{"formula": "Zn₁₇Gd₂", "sg": "R-3m", "case": "(0001) face, slab: large", "xc": "r²SCAN", "Cl adsorption energy (r2SCAN) [eV]": -1.92, "r²SCAN adsorption energy of OH [eV]": -1.31, "ΔE(Cl*) − ΔE(OH*) computed with r2SCAN [eV]": -0.606}
{"formula": "NiTaAs", "sg": "Pnma", "xc": "GGA-PBEsol", "net magnetic moment μ [μB per atom]": 0.00}
{"formula": "Ca₂BaI₆", "sg": "P-31m", "case": "(10-11) face", "xc": "band alignment in G0W0 (on r2SCAN's bands)", "ionisation energy of the most stable surface (G₀W₀) [eV]": 8.27, "electron affinity χ of the lowest-energy surface from G_0W_0 [eV]": 1.98}
{"formula": "CoSi₄", "sg": "I4/mmm", "case": "point defect Beᵢ", "xc": "r²SCAN", "binding energy (BE) of one additional Be atom [eV]": -0.79, "volume change on inserting one Be atom [Å³]": 5.8, "ΔM_tot of the cell on adding one Be atom [Bohr magnetons]": 0.00}
{"formula": "Ta₅C₄", "sg": "I4/m", "case": "(0 0 1) face", "xc": "r²SCAN", "vacuum work function [eV]": 3.63}
{"formula": "Ta₁₆MnNi₇O₄₈", "sg": "C2/m", "case": "(0 2 1) face", "xc": "r2SCAN+U", "surface formation energy [J m⁻²]": 1.69}
{"formula": "Y2CuSb4", "sg": "C2/m", "xc": "r2SCAN+rVV10", "bulk modulus B [GPa]": 72}
{"formula": "LaCu4AlH", "sg": "Pm", "case": "no spin", "xc": "r²SCAN", "formation energy [eV/atom]": -0.27}